DFT results

[HSEsol] YbRu2Si2 (I4/mmm): density of states within about 0.2 eV of the Fermi level = 0.275 states/eV per atom
[DFT (LDA)] Y₃Rh₂NiIn₃ (P6̄2m): density of states within about 0.2 eV of the Fermi level = 0.631 states/eV per atom
[vdW-DF-C09] SrPd₂InSn(100) surface (P4/nmm), 9.3 Å thick film: density of states within about 0.2 eV of the Fermi level = 0.580 states/eV per atom
[vdW-DF3-opt2] Ba₈CuGa₂(001) surface (C2/m), 15.0 Å thick film: density of states within about 0.2 eV of the Fermi level = 1.181 states/eV per atom
[DFT (r2SCAN)] YCoGe₂(100) surface (Cmcm), 8.2 Å thick film: density of states within about 0.2 eV of the Fermi level = 0.719 states/eV per atom
[hybrid DFT (HSE06)] Zr₃Ag₅, (110) film, around 7 angstroms thick, outermost silver swapped out for zinc: density of states within about 0.2 eV of the Fermi level = 0.512 states/eV per atom
[vdW-DF-C09] Zr₄Mn (I4/m): density of states within about 0.2 eV of the Fermi level = 1.109 states/eV per atom
[DFT (r2SCAN)] NbCo3Al2 (P4/mmm), (101) surface, 10.6 Å film: density of states within about 0.2 eV of the Fermi level = 0.594 states/eV per atom
[DFT-PBEsol] CoAl₂Si₂(010) surface (C2/m), 5.5 Å thick film: density of states within about 0.2 eV of the Fermi level = 0.409 states/eV per atom
[hybrid DFT (HSE06)] TaRh₂Ga (P4/mmm): density of states within about 0.2 eV of the Fermi level = 0.378 states/eV per atom, mean Fermi velocity = 7.460 10⁵ m/s
[DFT (r2SCAN)] nickel(II) telluride(100) surface (I4/m), 9.0 Å thick film: density of states within about 0.2 eV of the Fermi level = 0.585 states/eV per atom
[vdW-DF3-opt2] Pt3Cu (P4/mmm), (110) surface, 9.7 Å film: density of states within about 0.2 eV of the Fermi level = 1.392 states/eV per atom